{"formula": "tetragonal BaLa2MnS5", "sg": "I4/mcm", "xc": "r2SCAN meta-GGA", "E_form [eV per atom]": -2.22}
{"formula": "monoclinic CaAlSiO4F", "sg": "C2/c", "case": "V_Al defect", "xc": "r2SCAN with HSE06 band edges", "remark": "further charges may be stable", "number of unpaired electrons in the +1 charge state": 2, "number of unpaired electrons in the 0 charge state": 1, "number of unpaired electrons in the -2 charge state": 1, "number of unpaired electrons in the -3 charge state": 0.00}
{"formula": "rhombohedral Ba3Mn2IrO9", "sg": "R-3m", "case": "(10-14) facet, terminated by Mn2O2 over 2 O and, on the other side, terminated by 2 O over Ba", "xc": "r2SCAN meta-GGA", "average surface energy of the two slab faces [J m-2]": 0.99, "mean surface stress (f_xx + f_yy)/2 (tension positive) [N/m]": 0.2}
{"formula": "Hf2CuSi4", "sg": "Cmcm", "case": "Cu and Si on each other's sites, charge: 0", "xc": "r2SCAN meta-GGA", "antisite pair formation energy (nearby sites) [eV]": 0.73}
{"formula": "tetragonal CsNaTe", "sg": "P4/nmm", "case": "V_Cs defect, defect formation energy minimized over growth conditions", "xc": "r2SCAN+rVV10 with HSE06 band edges", "remark": "further charges may be stable", "defect formation energy at mid-gap [eV]": 0.17}
{"formula": "monoclinic Pb2CdO2Cl2", "sg": "C2/m", "xc": "r2SCAN+rVV10", "layer exfoliation energy [meV/Å²]": 22.7, "exfoliation energy [meV per atom]": 76, "single-layer ionization energy (IE) [eV]": 6.24, "electron affinity of the monolayer [eV]": 2.59}
{"formula": "AgCuHgSiS4", "sg": "I-4", "case": "Ag vacancy", "xc": "r2SCAN with HSE06 band edges", "E(0/1-) - E_VBM [eV]": 0.06, "E_CBM - E(0/1-) [eV]": 1.40}
{"formula": "rhombohedral Y6WO12", "sg": "R-3", "case": "N_O defect, 18f site at (0.04, 0.18, 0.89)", "xc": "r2SCAN with HSE06 band edges", "zero-phonon line for electron capture in charge state 0 [eV]": 3.22, "relaxation energy for electron capture in charge state 0 [eV]": 1.43, "⟨ħω⟩ (e⁻ capture, initial q = 0) [meV]": 56, "lower limit on the Huang–Rhys factor for electron capture by a center of charge 0": 25.6, "classical energy barrier to non-radiative electron capture by the defect in charge state 0 [eV]": 0.56, "luminescence band maximum for radiative capture of an electron by the defect with charge 0 [eV]": 1.79}